Formula; Space group; Case; Functional; Outward displacement from the bulk position normal to the vicinal surface [Å]; Average change from bulk in the lengths of bonds to neighboring atoms [%]; Occupied d-band center relative to the Fermi level [eV]; Local magnetic moment [μ_B]
cobalt; P63/mmc; [-12-10]-oriented step edge on the (10-10) face, unreconstructed, terrace ending in a close pair of planes, one layer high, from the vicinal (40-41) surface with terraces 15.8 Å wide, lowest-energy edge termination in PBEsol, whose least coordinated atom is Co with 8 neighbours, for the Co atom with 9 neighbours within 2.92 Å; PBEsol; 0.01; -0.3; -2.06; 1.73